Computed values

We ran RPBE//r²SCAN+rVV10 on the reaction OH* → O* + H* (ligand's decomposition on a metal; following H2O → OH* + H) on Pt(111) clean surface (1.07 nm² surface cell) (remark: not checked against measurements; its electronic state is in doubt) and found that its reaction energy (ΔE_rxn) is 0.41 eV and its reaction energy to the product at the most stable site found is 0.13 eV.
We ran rev-vdW-DF2 on I abstraction from ZrI₄* by adsorbed Al(N(CH₃)₂)3, giving Al(N(CH₃)₂)3I* and ZrI₃*, on D023-structured ZrAl₃(110) with Al termination (remark: this method puts whole depositions too far uphill) and found that its reaction energy with each species adsorbed separately is 0.77 eV.
When SiH₂I₂* → SiHI₂* + H* on I-precovered Ni/Si-terminated NiSi(111) (5.2 I/nm²) (surface cell area 1.16 nm²) is calculated with optB88-vdW//rev-vdW-DF2 (remark: not checked against measurements; it may split as it lands; the layer rearranges into a higher form than its reference, and a lower one may exist; an adsorbed state may be short-lived), the reaction energy with each species adsorbed separately is 0.27 eV.
When the reaction Cl* + H* → HCl(g) (recombinative desorption) at the two atoms of one dimer (Ge-Cl and Sn-H) on otherwise Cl-covered Ge(001) with a (2×1) reconstruction (2.56 nm² surface cell) is calculated with rev-vdW-DF2//r²SCAN+rVV10 (remark: not checked against measurements), the reaction energy to the separated products is 1.09 eV, the reaction energy to the adsorbed products, before desorption is 0.43 eV and the desorption energy of the gaseous product is 0.66 eV.
We ran r²SCAN+rVV10//rev-vdW-DF2 on the reaction Ru(C6H6)(chd)* + O* → Ru(cyclo[CH2CHCHCHCHCH])(C6H6)* + OH* on Ru(10-11) (chd: 1,3-cyclohexadiene) (remark: this method puts whole depositions too far uphill; an adsorbate's ring lies on the surface, and has nearly left its metal) and found that its reaction energy with each species adsorbed separately is -3.31 eV.
We ran optB88-vdW//rev-vdW-DF2 on the reaction HCOOH* → HCO* + OH* on Mo(110) precovered with 1.1 PhMe per nm² (surface cell area 1.75 nm²) (remark: not checked against measurements) and found that its reaction energy with each species adsorbed separately is -1.44 eV.
We ran r²SCAN+rVV10//rev-vdW-DF2 on the reaction Al(CH3CH(CH2)CH3)2(Cp)* → Al(CH3CH(CH2)CH3)2* + (Cp)* on Al/Cu-terminated θ-CuAl2(101) (remark: this method puts whole depositions too far uphill) and found that its reaction energy with each species adsorbed separately is -0.30 eV.
When the reaction CH3* + H* → CH4(g) (recombinative desorption) at two top atoms that face each other across a trough (Si-CH3 and Ge-H) on silicon (110) passivated with hydrogen except at the sites involved (1.25 nm² supercell) is calculated with HSE06-D3(BJ)//r²SCAN+rVV10 (remark: not checked against measurements), the reaction energy to the separated products is 1.75 eV, the reaction energy to the adsorbed products, before desorption is 1.62 eV and the desorption energy of the gas-phase product is 0.13 eV.
When the reaction NH* → H* + N* on Rh(211) precovered with 9.4 NH per nm² (1.07 nm² cell) is calculated with RPBE//rev-vdW-DF2 (remark: not checked against measurements; the layer rearranges into a higher form than its reference, and a lower one may exist), the reaction energy with each species adsorbed separately is 0.37 eV.
When loss of SiH₃ from adsorbed SiH₃CH₃, giving CH₃* and SiH₃*, on Si-terminated TaSi₂(101̄2) already carrying 3.9 N(CH₃)₂ per nm² (surface cell area 1.53 nm²) is calculated with RPBE//rev-vdW-DF2 (remark: not checked against measurements; an adsorbed state may be short-lived; the surface itself rearranges; the layer rearranges into a higher form than its reference, and a lower one may exist), the reaction energy with each species adsorbed separately is 0.91 eV.
When the reaction AlH(CH₃)₂* → AlH(CH₃)* + CH₃* on Al/Sc-terminated Al₃Sc(111) precovered with 3.0 (Cp) per nm² (surface cell area 2.03 nm²) is calculated with r²SCAN+rVV10//rev-vdW-DF2 (remark: this method puts whole depositions too far uphill; the surface itself rearranges; may include a further rebuilding of the surface), the reaction energy with each species adsorbed separately is -0.29 eV.
We ran r²SCAN+rVV10 on the reaction O-H* + VOCl3 → O-VOCl2* + HCl (first ligand exchange) on hydroxyl-terminated α-Al₂O₃(0001), 15.3 bridging OH per nm² (1.37 nm² surface cell) (remark: not checked against measurements) and found that its reaction energy ΔE, separated reactants → separated products is -0.36 eV, its energy of reaction from isolated reactants to isolated products, at the best site identified is -0.98 eV, its E(adsorbed products) − E(separated reactants), before desorption is -0.98 eV and its desorption energy of the gaseous product is 0.62 eV.
When the elementary reaction cyclo[C(CH₃)(SiH)CHCHCHCH]_ads → cyclo[C(CH₃)(Si)CHCHCHCH]_ads + H_ads over Si-terminated ZrSi₂(021) (axis setting c < a < b) is calculated with rev-vdW-DF2 (remark: not checked against measurements), the reaction energy with each species adsorbed separately is -0.56 eV.
When the etch step (*Si)2(*SiF)SiF → the surface without it + SiF2(g) (SiF2 leaving, with its neighbour's F; doped with As; As in place of a subsurface Si, two bonds from the site) on Si(100)-(2×1), with one F on each dimer atom (1.18 nm² cell) is calculated with rev-vdW-DF2//r²SCAN+rVV10 (remark: r2SCAN+rVV10 missed its lab check on desorption; a state is metallic, and so sensitive to the k-mesh; for the first to leave a perfect terrace; for very heavy doping, and the dopant's effect is uncertain by about 0.1 eV), the reaction energy to separated products is 3.62 eV.
We ran optB88-vdW//rev-vdW-DF2 on the MoO(OH)Cl₂* + H* → MoOCl₂* + H₂O* step on the (110) facet of tetragonal-phase MoSi₂ with Mo/Si termination (remark: this method puts whole depositions too far uphill) and found that its reaction energy with each species adsorbed separately is 0.42 eV.
When the ligand transfer F* + SiCl(CH3)3 → Cl* + SiF(CH3)3, which hands Cl to a top Al atom (originally bonded to 5 F) on α-AlF₃(011̄2), five-coordinated site (1.92 nm² surface cell) is calculated with RPBE//r²SCAN+rVV10 (remark: not checked against measurements; the ligand ends on another atom), the overall reaction energy, separated reactants to separated products is 0.07 eV and the product desorption energy is -0.15 eV.
We ran optB88-vdW//rev-vdW-DF2 on cyclo[CH(O)CHCHCH₂CHCH]* → cyclo[CH(O)CHCHCHCHCH]* + H* on Ir(100) (remark: not checked against measurements) and found that its reaction energy with each species adsorbed separately is -0.24 eV.
When the reaction O-H* + O-Ta(NtBu)(NMe2)2* → (O)2Ta(NtBu)(NMe2)* + HNMe2 (later ligand exchange; following O-H* + Ta(NtBu)(NMe2)3 → O-Ta(NtBu)(NMe2)2* + HNMe2; the grafted Ta is bonded to one O of the surface) on amorphous SiO2 with 4.1 OH per nm² (1.45 nm² cell) is calculated with rev-vdW-DF2//r²SCAN+rVV10 (remark: not checked against measurements; one patch of a glass that a learned potential made), the ΔE (reaction, separated products, best site found) is 0.27 eV.
When the etch step *SnF2 + HF(g) → *SnF2-F + H (on 1 O) (HF splitting its H-F bond; once the site has reacted with 2 HF) on bare rutile SnO2(110) (1.29 nm² cell) is calculated with HSE06-D3(BJ)//r²SCAN+rVV10 (remark: not checked against measurements; sensitive to the slab's thickness), the ΔE (separated reactants → product) is 0.73 eV.
We ran r²SCAN+rVV10//rev-vdW-DF2 on the reaction SiH2Br* → SiH2* + Br* on Si-terminated HfSi(210) (axes b < c < a) (remark: not checked against measurements) and found that its reaction energy with each species adsorbed separately is -0.38 eV.
When the reaction Al(N(CH3)2)2(Cp)* → Al(N(CH3)2)(Cp)* + N(CH3)2* on Al/Cu-terminated η2-CuAl(001) (axes b < c < a) is calculated with r²SCAN+rVV10//rev-vdW-DF2 (remark: this method puts whole depositions too far uphill; an adsorbate's ring lies on the surface, and has nearly left its metal), the reaction energy with each species adsorbed separately is 0.41 eV.
When SiI₃OCH(CH₃)₂* dissociation to CH₃CH(CH₃)O* and SiI₃* on the silicon-terminated (021) surface of C49-phase TiSi₂ (a < c < b setting) is calculated with r²SCAN+rVV10//rev-vdW-DF2 (remark: not checked against measurements; the surface itself rearranges; an adsorbate has partly split), the reaction energy with each species adsorbed separately is -1.57 eV.
We ran optB88-vdW//rev-vdW-DF2 on *Zn(C₂H₅)₂F → *Zn(C₂H₅)₂ + *F over W(110) (remark: this method puts whole depositions too far uphill; an adsorbate has partly split) and found that its reaction energy with each species adsorbed separately is -0.18 eV.
We ran RPBE//rev-vdW-DF2 on the reaction cyclo[C(CCH2)CCHCHCH]* → cyclo[CCCHCHCH]* + CH2C* on Co/Si-terminated CoSi2(110) (remark: not checked against measurements; the surface itself rearranges) and found that its reaction energy with each species adsorbed separately is 0.50 eV.
We ran PBE0-D3(BJ) on r²SCAN+rVV10 geometries on the reaction In-O + HBr → In-Br + H-O of one molecule with one In-O bond in amorphous In2O3 (at one 2.07 Å bond picked for a low transition state and for a low product, with the attacked In bonded to 5 O, and the leaving O to 3 In at angles of 93° and 115° to the bond) (remark: the same calculation in r2SCAN+rVV10 missed its lab check on reaction energies; a learned potential made the glass; other bonds change too; the search is unsure in glasses with a metal; the molecule splits at another bond first; the attacked bond doesn't fully break) and found that its reaction energy ΔE referenced to the isolated molecule and the bare glass, negative if favorable is -0.68 eV.
When the reaction Ti(NH2)CpCl3* → Ti(HCl)Cp(NH)Cl2* on N/Ti-terminated TiN(100) is calculated with rev-vdW-DF2 (remark: this method puts whole depositions too far uphill; a bond is so stretched that an adsorbate may be little more than its pieces), the reaction energy with each species adsorbed separately is 1.72 eV.
We ran r²SCAN+rVV10//rev-vdW-DF2 on the reaction Al(dmap)Cl2* → Al(dmap)Cl* + Cl* on Al-terminated NiAl(100) (dmap: 1-dimethylamino-2-propoxide) (remark: this method puts whole depositions too far uphill) and found that its reaction energy with each species adsorbed separately is -0.11 eV.
When the reaction Si-O + HBr → Si-Br + H-O of one molecule with one Si-O bond in borophosphosilicate glass with three B and two P to 14 Si (modelled as Si28B6P4O75) (at one 1.63 Å bond picked as typical, with the attacked Si bonded to 4 O, and the leaving O to 2 Si at an angle of 141° to the bond) is calculated with rev-vdW-DF2 on r²SCAN+rVV10 geometries (remark: the same calculation in r2SCAN+rVV10 missed its lab check on reaction energies; the glass is a bond-switching model), the reaction energy ΔE referenced to the isolated molecule and the bare glass, negative if favorable is 0.72 eV.
When the reaction Y-O + HBr → Y-Br + H-O of one molecule with one Y-O bond in Y₂O₃ in the amorphous state (one representative scissile bond (2.45 Å), attacked Y centre bound to 7 O, leaving-group O bound to 4 Y at 88°, 91° and 141° to the scissile bond) is calculated with r²SCAN+rVV10 (remark: this method missed its lab check on reaction energies; a learned potential made the glass; other bonds change too; the search is unsure in glasses with a metal; the molecule falls apart with no barrier; the attacked bond doesn't fully break), the reaction energy ΔE referenced to the isolated molecule and the bare glass, negative if favorable is -0.75 eV.
When the reaction Hf-O + H2 → Hf-H + H-O of one molecule with one Hf-O bond in HfAl₂O₅ in the amorphous state (lowest located in a site search for this bond type) is calculated with PBE0-D3(BJ) on r²SCAN+rVV10 geometries (remark: the same calculation in r2SCAN+rVV10 missed its lab check on reaction energies; a learned potential made the glass; the search is unsure in glasses with a metal; the attacked bond doesn't fully break), the reaction energy ΔE referenced to the isolated molecule and the bare glass, negative if favorable is 0.25 eV.
When decomposition of adsorbed CNH₂ to adsorbed NH₂ and adsorbed atomic carbon on Si-terminated Mo₅Si₃(110) is calculated with optB88-vdW//rev-vdW-DF2 (remark: not checked against measurements), the reaction energy with each species adsorbed separately is -0.02 eV.
We ran RPBE//r²SCAN+rVV10 on the etch step *Ga + *NH2 + HI(g) → *Ga-I + NH3(g) (HI turning NH2 into NH3) on slab of GaN(0001) passivated with NH₂ on ¾ of its uppermost Ga atoms and NH₃ on the remaining ¼ (1.05 nm² surface cell) (remark: not checked against measurements; the polar slab has an unscreened field) and found that its energy of reaction at the most favorable site found, from isolated reactants to desorbed products is -0.74 eV and its energy of the adsorbed products relative to the separated reactants, before desorption is -0.34 eV.